According to r2SCAN+D3(BJ), tetragonal VLi2GeO5 (P4/nmm) has a maximum site-projected spin moment of 0.775 Bohr magnetons.

According to HISS, Se substituting for Br in RbCaBrI2 (P21/m) (1 in 6) (remark: doubtful: the result may have an error that comes from the set-up or the analysis) has a maximum site-projected spin moment of 0.698 Bohr magnetons.

At the BEEF-vdW level, monoclinic Co3Se4O10Cl2 (C2/m) shows a maximum site-projected spin moment of 2.597 Bohr magnetons.

According to HLE16, cubic Cs2CdNiF6 (cesium cadmium nickel fluoride) (Fm-3m) (remark: not the ground state) has a maximum site-projected spin moment of 1.648 Bohr magnetons.

According to HSE06+D3, a two-dimensional structure of monoclinic CuAsF5 (C2/c) (1 monolayer) (remark: not the ground state) has a maximum site-projected spin moment of 0.825 Bohr magnetons.

According to HISS, trigonal Li2ReBr6 (lithium rhenium bromide) (P-31m) (remark: not the ground state) has a maximum site-projected spin moment of 2.367 Bohr magnetons.

At the r2SCAN0 level, a neutral germanium monovacancy (V_Ge) (site 2 of 2) in rhombohedral GeSi5 (R3) (48-atom host supercell) shows a maximum site-projected spin moment of 0.000 Bohr magnetons.

At the r2SCAN+rVV10 level, a (110)-oriented cubic Ta-Mn-Fe-Sn compound TaMnFeSn surface (F-43m) (film thickness 6.4 Å) shows a maximum site-projected spin moment of 3.826 Bohr magnetons.

At the GGA-PBEsol level, a (110)-oriented tetragonal Co-Pt-Ni-Al compound CoPtNi2Al4 surface (P4mm) (film thickness 4.1 Å) shows a maximum site-projected spin moment of 0.767 Bohr magnetons.

At the PBEsol+SOC level, D03 TbMg3 shows a maximum site-projected spin moment of 5.602 Bohr magnetons and a largest single-atom μ_orb (magnitude) of 1.955 Bohr magnetons.

At the BLYP level, a neutral ruthenium monovacancy (V_Ru) in cubic Ba2RuH6 (barium ruthenium hydride) (Fm-3m) (36-atom host supercell) (remark: doubtful: the result may have an error that comes from the set-up or the analysis) shows a maximum site-projected spin moment of 0.379 Bohr magnetons.

At the TASK level, a neutral mercury-on-indium antisite (Hg_In) in orthorhombic RbHg2InTe4 (rubidium mercury indium telluride) (I222) (32-atom host supercell) shows a maximum site-projected spin moment of 0.113 Bohr magnetons.

According to r²SCAN, a neutral indium monovacancy (V_In) (site 3 of 5) in trigonal In5GaP6 (indium gallium phosphide) (P3m1) (36-atom host supercell) has a maximum site-projected spin moment of 0.362 Bohr magnetons.

According to TASK, NdSeF (P4/nmm) has a maximum site-projected spin moment of 2.946 Bohr magnetons.

At the GGA-PBEsol level, CrAsSe (Pca21) shows a maximum site-projected spin moment of 2.856 Bohr magnetons.

At the HSE06 level, the (11-20) surface of RbCrVCl6 (P312) (9.3 Å film) shows a maximum site-projected spin moment of 2.922 Bohr magnetons.

According to r2SCAN+SOC, cubic LaSm3N4 (lanthanum samarium nitride) (Pm-3m) has a maximum site-projected spin moment of 4.971 Bohr magnetons and a largest single-atom μ_orb (magnitude) of 0.838 Bohr magnetons.

At the LDA level, rhombohedral Cs2TlTiCl6 (cesium thallium titanium chloride) (R-3) shows a maximum site-projected spin moment of 0.754 Bohr magnetons.

At the LDA+U level, monoclinic CaTiF5 (calcium titanium fluoride) (C2/c) shows a maximum site-projected spin moment of 0.922 Bohr magnetons.

According to HSE06, a (10-10)-oriented film of KCoCl3 (potassium cobalt chloride) (film thickness ~12 Å, plane indexed on the ordered lattice, Cs replacing the outermost K atoms) has a maximum site-projected spin moment of 2.667 Bohr magnetons.

At the HSE06 level, neutral interstitial nitrogen (N_i) in orthorhombic Sr3VN3 (strontium vanadium nitride) (Cmcm) (28-atom host supercell) (remark: doubtful: differences from other cells or methods may come from unequal k-meshes, smearings or other settings) shows a maximum site-projected spin moment of 0.592 Bohr magnetons.

According to MS0, the (11-20) face of rhombohedral CsCrTe2 (cesium chromium telluride) (R-3m) (film thickness 8.3 Å) has a maximum site-projected spin moment of 3.266 Bohr magnetons.

At the HISS level, orthorhombic Co-Au-Ni compound CoAu3Ni3 (Imm2) shows a maximum site-projected spin moment of 2.396 Bohr magnetons.

According to GGA-PBEsol, tetragonal VRu3Si2 (vanadium ruthenium silicide) (P4/mmm) (remark: doubtful) has a maximum site-projected spin moment of 0.147 Bohr magnetons.

At the GGA-PBEsol level, a (010) film of Sr2FeTaO6 (about 11 Å thick) (remark: not the ground state) shows a maximum site-projected spin moment of 3.798 Bohr magnetons.

At the r2SCAN+D3(BJ)-ATM level, 2H-vanadium diselenide shows a maximum site-projected spin moment of 1.107 Bohr magnetons and an element-resolved orbital moment for the most magnetic element of -0.009 Bohr magnetons.

According to GGA-PBEsol, orthorhombic FeSr4SbO8 (Cmmm) (remark: not the ground state) has a maximum site-projected spin moment of 3.843 Bohr magnetons.

According to GGA-PBEsol, a neutral phosphorus monovacancy (V_P) in monoclinic NiCs2P2S6 (P2_1/c) (44-atom host supercell) has a maximum site-projected spin moment of 1.156 Bohr magnetons.

According to HISS, monoclinic KNaRu2O6 (potassium sodium ruthenium oxide) (C2/c) (remark: not the ground state) has a maximum site-projected spin moment of 0.519 Bohr magnetons.

According to GGA-PBEsol, tetragonal CdFe2O4 (cadmium ferrite) (I4_1/amd) has a maximum site-projected spin moment of 3.581 Bohr magnetons.

According to HSE06, a (001)-oriented tetragonal NdTeCl surface (P4/nmm) (film thickness 8.0 Å) has a maximum site-projected spin moment of 2.872 Bohr magnetons.

At the GGA-PBEsol level, a two-dimensional structure of VCdI4 (vanadium cadmium iodide) shows a maximum site-projected spin moment of 2.668 Bohr magnetons.